Calculated properties

amorphous In-Ga-Zn-O (In:Ga:Zn = 5:1:3), O atom (bonded to 3 In and 1 Zn; 3.52 Å from the defect) at two interstitial H from a split H2 (charge 0; as one H on metal and a hydroxyl; the metals nearest to either H are Zn at 1.7 Å, Zn at 2.0 Å, In at 2.5 Å, In at 2.6 Å and In at 2.6 Å) by HSE06 on r2SCAN geometries (remark: such values missed their lab check; a learned potential made the glass; the sign means little, as η is near 1) -> NQCC C_Q for ¹⁷O -1.69 MHz
monoclinic ZrO2 (P21/c), Ta on Zr's site next to a vacancy of O, charge 0, spin 1/2, on the O site with 4 Zr at a mean 2.21 Å, about C1 symmetry, nucleus: O with 3 Zr at 2.16 to 2.27 Å and 1 Ta at 2.22 Å, 2.22 Å from the atom with the most spin by HSE06 -> ¹⁷O HFC principal value A$_{ii}$ (lowest in magnitude) 3.11 MHz, oxygen-17 hyperfine interaction tensor eigenvalue with the middle absolute value 4.15 MHz, ¹⁷O A-tensor eigenvalue of largest magnitude -4.86 MHz, core contribution to the ¹⁷O Fermi contact term 0.79 MHz
TiI4(ads) → TiI3(ads) + I(ads) on Si-terminated C54-TiSi2(111), I-precovered at 5.9 nm⁻², supercell area of 1.36 nm² by rev-vdW-DF2 (remark: this method missed its lab check on clean surfaces' barriers; the layer has a lower arrangement that the search missed; the surface itself rearranges; only an estimate, as no saddle converged; it binds differently on the clean surface; the clean surface's value is doubtful) -> ΔE$_{TS}$ relative to the clean surface (gas-phase reference for both) 3.28 eV
the reaction Co(Cp)* + H* → Co* + CpH* on Co/Si-terminated CoSi2(110) by r2SCAN+rVV10//rev-vdW-DF2 (remark: the same calculation in rev-vdW-DF2 missed its lab check; the saddle is only one stage's, and another may be higher; DFT didn't follow the whole path) -> transition-state energy relative to the separately adsorbed reactants 1.08 eV